DFT results

| crystal | symmetry | functional | result |
|---|---|---|---|
| monoclinic HfMoSn2S8 | #12 | MACE-MPA-0 (machine-learned potential) | bulk modulus 35 GPa |
| HfTeH2 | Pmn21 | RPA@r2SCAN | formation energy -0.54 eV/atom |
| trigonal BaCaZn2Sn2 | #164 | HSE06 | lowest optical phonon at the zone centre (negative if imaginary) 41.65 cm⁻¹ |
| monoclinic Sn4PbGeSi2 | #8 | rev-vdW-DF2 | density of states within about 0.2 eV of the Fermi level 0.131 states/eV per atom |